{"compound": "Li2TaNbO6", "space_group": "C2", "system": "+1% uniaxial strain along [001], other dimensions held", "method": "SevenNet-l3i5 (machine-learned potential)", "strain energy E_s [meV atom⁻¹]": 0.376, "stress along the uniaxial loading direction (positive for tension) [GPa]": 0.934}
{"compound": "SnSi11", "space_group": "Cm", "method": "GFN1-xTB (tight binding)", "harmonic mean of the directional hole effective masses [m0]": 0.255, "G_VRH [GPa]": 42.58, "VRH Young's modulus [GPa]": 109.0, "Poisson's ratio (Voigt–Reuss–Hill average)": 0.280, "hardness (Vickers, empirical estimate) [GPa]": 6.430}
{"compound": "Ag2HgSiO4", "space_group": "Pc", "system": "+1.6% uniaxial strain along [010], other dimensions held", "method": "DFT (PBEsol)", "nearest-neighbor distance averaged over all atoms [Å]": 1.885, "shortest Hg–neighbor distance in the first coordination shell [Å]": 2.245, "largest Hg–ligand distance in the first coordination shell [Å]": 2.398}
{"compound": "Ti3Cu2Al", "space_group": "Pmmn", "method": "DFT (r2SCAN)", "DOS within ~0.4 eV of E_F [states/eV per atom]": 0.535}
{"compound": "SiGe", "space_group": "Imm2", "system": "+0.8% uniaxial strain along [100]", "method": "Tersoff (force field)", "strain energy E_s [meV atom⁻¹]": 0.612, "stress along the uniaxial loading direction (positive for tension) [GPa]": 1.154}
{"compound": "W2NbCrN4", "space_group": "P3m1", "system": "-1% biaxial strain in the (0001) plane", "method": "r2SCAN+SOC", "calculated energy band gap [eV]": 0.00}
{"compound": "Sc3InN4", "space_group": "P-43m", "system": "+1% biaxial strain in the (111) plane", "method": "rev-vdW-DF2", "remark": "doubtful", "harmonic mean of the directional hole effective masses [m0]": 3.817}
{"compound": "CrVSb2", "space_group": "P-3m1", "method": "PET-OMat-S (machine-learned potential)", "lowest zone-centre optic mode frequency (negative when imaginary) [cm^-1]": 130.4}
{"compound": "Zn2STe", "space_group": "P3m1", "method": "PET-OMat-S (machine-learned potential)", "remark": "without LO-TO splitting", "highest phonon wavenumber at q = 0 (without LO–TO splitting) [cm^-1]": 274}
{"compound": "CuAu-ordered InGaSb2", "space_group": "P-4m2", "method": "DFT (PBE)", "mean atomic volume [Å3/atom]": 33.2}
{"compound": "tetragonal BaO2", "method": "HSE06@PBE", "calculated energy band gap [eV]": 3.89}
{"compound": "Hf4PtS2Se8", "space_group": "P3m1", "method": "r2SCAN+D3(BJ)", "formation energy [eV/atom]": -1.39}
{"compound": "Hg3Zn3S5Te", "space_group": "P3m1", "method": "Stillinger-Weber (force field)", "lowest zone-centre optic mode frequency (negative when imaginary) [cm^-1]": 29.70}
{"compound": "W4S5Se3", "space_group": "P3m1", "system": "-3% biaxial strain in the (0001) plane", "method": "PBE+D3(BJ)", "electron effective mass m* [m0]": 0.44}
{"compound": "In2Al2P3Sb", "space_group": "Pm", "method": "DFT (LDA)", "remark": "without LO-TO splitting", "highest phonon wavenumber at q = 0 (without LO–TO splitting) [cm^-1]": 381}
{"compound": "CaF2-type NiSi2", "method": "DFT (PBE)", "C44 [GPa]": 68.72}
{"compound": "InGa3P4", "space_group": "R3m", "system": "+1.2% uniaxial strain along [1-100]", "method": "DFT (LDA)", "electron effective mass m* [m0]": 0.11}
{"compound": "SnSi4C2Ge3", "space_group": "Cm", "method": "GFN1-xTB (tight binding)", "bulk modulus K [GPa]": 107}
{"compound": "In2V2O3S3", "space_group": "C2", "method": "hybrid DFT (HSE06)", "largest on-site spin moment [μB]": 1.463}
{"compound": "CdPtGe2O4", "space_group": "Cm", "method": "r2SCAN+rVV10", "remark": "doubtful: it includes the strain energy of another functional's geometry", "formation energy [eV/atom]": -0.92}
{"compound": "Hf2ZrTiS8", "space_group": "I-42m", "method": "hybrid DFT (HSE06)", "calculated E_g (direct) [eV]": 1.636}
{"compound": "HgZnI4", "system": "sheet", "method": "DFT (PBE)", "ionization potential [eV]": 6.30}
{"compound": "Ni3Fe", "space_group": "R-3m", "system": "-1.5% biaxial strain in the (0001) plane", "method": "PW91", "DOS within ~0.2 eV of E_F [states/eV per atom]": 1.115, "average electron speed at the Fermi level [10⁵ m/s]": 2.896, "spin polarization near E_F [%]": -67.22, "largest on-site spin moment [μB]": 2.467, "measured": "unstrained Ni3Fe (Cu3Au type (L1_2), Pm-3m): ordered moment 2.97 μB (for Fe, 298 K, neutron diffraction and magnetization)"}
{"compound": "B19 TiPd", "space_group": "Pmma", "method": "PET-MAD-S 1.6 (machine-learned potential)", "remark": "without LO-TO splitting", "highest phonon wavenumber at q = 0 (without LO–TO splitting) [cm^-1]": 245}